We ran MACE-MPA-0 (machine-learned potential) on an atomically thin sheet of ZnSiTe3 and found that its formation energy per atom is -0.05 eV per atom.

We ran MACE-MPA-0 (machine-learned potential) on SnTaSe4 [P-3m1] (remark: doubtful: it includes the strain energy of another functional's geometry) and found that its formation energy per atom is -0.40 eV per atom.

We ran GGA-PBE on wurtzite copper monochloride and found that its formation energy per atom is -0.42 eV per atom. Measurements on CuCl (F-43m) find a formation enthalpy of -137 kJ/mol (298 K).

When TaMo2 [I4/mmm, No. 139] is calculated with GGA-PBEsol, the formation energy per atom is -0.17 eV per atom.

When RuRhAg2 [P4/mmm, No. 123] is calculated with GGA-PBEsol, the formation energy per atom is 0.69 eV per atom.

We ran GGA-PBEsol on Au8S [Immm, No. 71] (started as Immm) and found that its formation energy per atom is 0.27 eV per atom.

When CrSBr [Pmmn] is calculated with GGA-PBE (remark: doubtful: it includes the strain energy of another functional's geometry), the formation energy per atom is -0.93 eV per atom.

When ReSeTe [P-6m2] is calculated with rev-vdW-DF2, the formation energy per atom is 0.09 eV per atom.